crystal, case, theory, remark, ΔBE(Ni 2p3/2) vs. the substrate peak [eV]
"bare NiSi(010), in the setting Pnma, whose b is the shortest axis", "surface Ni atom (bonded to 5 Si, and to 2 C of the adsorbate; 0.2 Å above the adsorbate-free surface's top heavy atom) beside reacted MgCp2 (split into C5H5Mg (on Ni) and C5H5 (on Ni and Si)), coverage 0.89 per nm²", PBEsol ΔSCF on r2SCAN+rVV10 geometries, "its lab check passed, but had no case like this; the thin slab distorts; the surface is metastable, as it has a lower form; other products may be lower", -0.84